sulfur at the Σ5 [001](310) symmetrical tilt grain boundary in fcc iridium, with 1.07 solute atoms per square nanometre
functional: r2SCAN
remark: this method missed its lab check
solute segregation energy from its most stable site in bulk Ir to the most favourable segregation site (negative for exothermic segregation): -2.06 eV